Computed values

At the DFT-HSE06 level, the (110) surface of TiNbO4 (space group I41md) (9.4 Å film) (remark: doubtful: it includes the strain energy of another functional's geometry) shows a surface energy of 0.43 J/m².

At the DFT-HSE06 level, alpha-MnO2(110) (6.9 Å film) (remark: not the ground state) shows a surface energy of 0.89 J/m².

At the DFT-r2SCAN level, Hf2IrAl3(10-10) (space group P6_3/mmc) (13.5 Å film) shows a surface energy of 1.80 J/m².

According to DFT-PBEsol, Ag6Al(0001) (space group R-3) (9.3 Å film) has a surface energy of 1.04 J/m².

According to MACE-MPA-0 (machine-learned potential), YInSn(11-20) (space group P3m1) (4.6 Å film) has a surface energy of 0.56 J/m².

At the DFT-PBEsol level, TiIr2(100) (space group Cmmm) (3.8 Å film) shows a surface energy of 3.24 J/m².

At the MS-B86bl level, the (010) surface of AgSn5 (space group Cmmm) (7.3 Å film) (remark: doubtful: it includes the strain energy of another functional's geometry) shows a surface energy of 0.31 J/m².

According to DFT-HSE06, MnFe2Pt(100) (space group I4/mmm) (5.4 Å film) (remark: not the ground state; doubtful: it includes the strain energy of another functional's geometry) has a surface energy of 1.64 J/m².

At the HISS level, CaRuSn(100) (space group P4/nmm) (13.5 Å film) (remark: doubtful: it includes the strain energy of another functional's geometry) shows a surface energy of 1.31 J/m².

At the DFT-r2SCAN level, the (100) surface of BeCdSn2As4 (space group I-4) (14.5 Å film) shows a surface energy of 0.79 J/m².

At the DFT-HSE06 level, Zr2TiN(11-20) (space group P6_3/mmc) (4.8 Å film) (remark: doubtful: it includes the strain energy of another functional's geometry) shows a surface energy of 2.07 J/m².

At the MACE-MPA-0 (machine-learned potential) level, Zr5In(010) (space group Cmmm) (13.6 Å film) shows a surface energy of 1.56 J/m².